DFT results

compound	symmetry	system	method	remark	result
clean rutile GeO₂(110) surface	-	etch step *GeCl2 + HCl(g) → *GeCl2-Cl + H (on 1 O) (HCl splitting its H-Cl bond; once the site has reacted with 2 HCl), 1.07 nm² supercell	HSE06-D3(BJ)//r²SCAN+rVV10	sensitive to the slab's thickness	calculated E_g of the thin slab before reaction, surface states included 3.41 eV; vacuum-referenced highest occupied eigenvalue of the slab prior to the step -8.64 eV; pre-reaction lowest unoccupied energy level of the slab with respect to vacuum -5.23 eV; calculated gap between the highest occupied and lowest unoccupied levels of the thin slab at the TS, including surface states 3.31 eV
metathesis reaction Al(CH₃)₂Cl + GeH₄ → AlH(CH₃)Cl + GeH₃CH₃ in the gas phase	-	-	ωB97X-D3(BJ)	-	Al-H bond length in the first product (bond formed by the reaction) 1.58 Å; Mayer's bond order for the new aluminum-hydrogen bond in the first-listed product 0.95; Hirshfeld atomic charge of aluminum in product 1 0.55 e; interatomic distance R(Ge-C) of the newly created bond in the second product 1.95 Å; Mayer bond order of the new Ge-C bond in the second product 1.06; Hirshfeld atomic charge of Ge in the second reaction product 0.28 e
P on Si's site near the interface of HfO2/SiO2 on Si0.75Ge0.25(001) strained to Si	-	2.1 Å into the Si0.75Ge0.25 from interface 1, the upper (001) face of Si0.75Ge0.25 against SiO2	r²SCAN	one site in one model; includes a wider rearrangement of the stack; the same calculation in HSE06 missed its lab check	E_t − E_v (+1/0), Si₀.₇₅Ge₀.₂₅ 0.30 eV
(001) face of silicon (2×1 structure, rest of the surface covered with H)	-	band of the umbrella of SiH3 bonded to C (one mode per cell) at the reacting site after the step Si2H6(g) → SiH3* + SiH3* (at the two atoms of one dimer (bare Si and bare C)), 2.4 nm² supercell	GGA-PBEsol	the product may have lower forms	harmonic vibrational wavenumber ν̃ 871 cm⁻¹
Ga7AlAs8	F-43m	Ca on Al's site, an ordered alloy	r²SCAN	-	Bader charge of the Ca atom in charge state 0 1.40 e; Bader charge of the Ca atom in charge state -1 1.38 e
ZnInGaO4	R3m	Si on O's site, ordered model, (1 Zn + 3 In)-coordinated O site, charge +4, Si relaxed off the site, like an interstitial beside a vacancy	r²SCAN	rough, as an atom is too loosely held to be harmonic	on-site spring constant k_min of silicon in the most compliant direction 32.1 eV/Å²; on-site IFC of Si (intermediate axis) 45.5 eV/Å²; on-site force constant of Si along the stiffest direction 47.9 eV/Å²
a-GaZnO (Ga:Zn = 2:1)	-	O atom (bonded to 3 Ga; 3.04 Å from the defect) at an O vacancy (charge +2; the missing O was bonded to 3 Ga; nearest metals Ga at 2.0 Å, Ga at 2.5 Å, Ga at 3.1 Å, Ga at 3.5 Å and Ga at 3.5 Å)	r²SCAN	not checked against measurements; a learned potential made the glass; without the cell's charged background, about 0.2 eV higher per unit of positive charge; with the core hole its sign may differ	initial-state O 1s core-level binding energy shift relative to the O average in the defect-free film 0.77 eV; O 1s BE shift (initial state only, same atom, defective minus pristine) 0.13 eV
YAG (Y3Al5O12)	Ia-3d	interstitial Au	HSE	-	r_min(Au–O), charge state q = +3 1.90 Å; r_min(Au–O), charge state q = +1 1.95 Å; r_min(Au–O), charge state q = -1 2.37 Å
an N vacancy near the interface of pseudomorphic Al0.5Ga0.5N on GaN(0001)	-	6.1 Å into the Al0.5Ga0.5N from interface 1, the Ga face, (0001), of GaN against Al0.5Ga0.5N, at a site bonded to 2 Al + 2 Ga	TASK	one site in one model; a metastable level in HSE06; the same calculation in HSE06 missed its lab check	E_t − E_v (+3/+2), GaN 0.07 eV
Si-N bond breaking by H₃PO₄(aq) in SiBN modeled as a SiF₃-NHBH₂ cluster	-	with 3 extra explicit water molecules and 1 M etchant, via an associative route	ωB97M-V/SMD//B3LYP-D4	this method missed its lab check	E_elec(PC) rel. to isolated reactants -84.7 kJ/mol
water attack on the Si-P bond of the SiF₃-PH₂ cluster (a model of phosphorus-doped silicon) in aqueous media, with cleavage of that bond	-	in neat water with 3 additional explicit waters, associative route	ωB97M-V/SMD//B3LYP-D4	this method missed its lab check	ΔE_el (separated reactants → INT1 adduct) -35.3 kJ/mol; relative electronic energy of TS2 (H transfer, separated reactants as zero) -28.3 kJ/mol; electronic energy of the second intermediate (adduct) relative to the isolated reactants -42.2 kJ/mol; E(TS3) − E(separated reactants) for the step with 2 H transfers 6.3 kJ/mol; electronic energy ΔE of the third reaction intermediate (adduct) measured from the separated reactants -28.9 kJ/mol; electronic energy of the adduct formed as the fourth intermediate, taking the reactants at infinite separation as zero -79.9 kJ/mol
cubic tantalum carbide	Fm3̄m, #225	Sn diffusion by exchange with a vacancy, substituting for Ta, as a complex with a vacant Ta site	PBEsol on r²SCAN geometries	not checked against measurements	impurity–vacancy binding energy (positive if attractive) 0.11 eV